Calculated properties

According to AMSET (on r2SCAN's bands), CdMgGe2As4 in I-4, tetragonal (wavelength: 670, thickness: 2500, diameter: 30, bias: 5, gap: HSE06, bands: semilocal) has a photodiode electron mobility μ_n of 4100.0 cm²/(V s) and a photodiode hole mobility μ_h of 362.6 cm²/(V s).

At the linear response in r2SCAN level, CuNi2Ba2 in P63mc, hexagonal shows an electron-phonon coupling strength from r²SCAN with any correction for spin-orbit interaction of 0.27.

According to r2SCAN+rVV10, BiY4Te4 in P-3m1, trigonal has a modulus of rigidity of 19 GPa and a Young's modulus of 48 GPa.

According to r2SCAN+rVV10, germanium(II) telluride (GeTe) in P63mc, hexagonal has a D_calc of 4.93 g/cm³ and an atomization energy per atom of 3.11 eV atom⁻¹. In the lab, GeTe (R3m) shows a density of 6.14 g/cm³ and a cohesive energy of 589 kJ/mol (heats of formation).